DFT results

formula & system & functional & remark & result \\
\hline
amorphous form of InGaZnO₄ & O atom (neighbours Zn at 2.09 Å (which has 3 O), In at 2.10 Å (6 O), In at 2.25 Å (5 O), In at 2.33 Å (6 O); 2.57 Å from the defect) at an O vacancy (charge 0; the missing O was bonded to 1 In, 1 Ga and 2 Zn; nearest metals Zn at 1.5 Å, Ga at 2.0 Å, Zn at 2.3 Å, In at 2.9 Å and Ga at 3.3 Å) & r2SCAN ΔSCF & not checked against measurements; a learned potential made the glass & O 1s XPS binding energy shift vs. the mean over O atoms in the defect-free film -0.06 eV \\
dried amorphous SiO2, with strained, exposed Si and 1.4 free OH per nm² & O atom (bonded to P, and to Si of the surface) of intact adsorbed BuPO3H2, coverage 0.69 per nm² & PBEsol ΔSCF on r2SCAN+rVV10 geometries & not checked against measurements; one small patch, and a learned potential made the glass; the surface is metastable, as it has a lower form; at best metastable, as a reacted form is lower & core-level O 1s binding-energy shift (relative to O bonded to P in gaseous BuPO3H2) 2.23 eV \\